With r2SCAN+rVV10, we obtain for cubic PmPo [Fm-3m] a G of 18.0 GPa, a Young's modulus of elasticity of 49.0 GPa, a Poisson's ratio of 0.36, a D_calc of 8.82 g/cc, a B of 58.9 GPa and an A^U of 22. With HSE06, we obtain for monoclinic Li2IrO4 [C2/m] a size of the largest magnetic moment inside any iridium atomic sphere of 0.37 μB and a size of the largest magnetic moment inside any oxygen atomic sphere of 0.21 μB. Calculations on rhombohedral LaZr4Se8 [R-3m] with r2SCAN+rVV10 yield a La-site Vzz of -4.05 ×10²¹ V/m², a quadrupole asymmetry parameter for lanthanum of 0.00, a size of the La NMR quadrupolar coupling CQ of 20.2 MHz and a highest NQR transition frequency for La of 4.33 MHz. Calculations on trigonal La9In3O2 [P-3m1] with r2SCAN (remark: metallic, and in good metals electrons carry most of the heat) yield a B/G ratio of 1.86, a compressional wave velocity of 3.61 km/s, a transverse sound velocity of 2.02 km/s, a Debye-averaged speed of sound of 2.25 km/s, a TD of 219 K and a minimum lattice thermal conductivity of 0.45 W/(m K). Calculations on orthorhombic Nd2Ni2Al [Immm] with r2SCAN yield a stiffness coefficient c11 of 135 GPa, a stiffness coefficient c12 of 57.8 GPa, a stiffness coefficient c13 of 80.6 GPa, a stiffness coefficient c22 of 132 GPa, a stiffness coefficient c23 of 54.9 GPa and a stiffness coefficient c33 of 113 GPa. With HSE06, we obtain for triclinic KTlGeSeS2 [P-1] a calculated lowest direct bandgap of 2.69 eV, a calculated band gap in the presence of spin-orbit coupling of 2.31 eV and a calculated SOC-corrected minimum direct gap of 2.58 eV. With r2SCAN, we obtain for V3WMo3 [P21/m] a bandwidth of hyperbolic dispersion of 0.00 eV and an average interband dielectric loss factor ε″ over the 800–2500 nm band of 48. Calculations on La3Ga5SnO14 [P321] with r2SCAN yield a bulk modulus K of 138 GPa.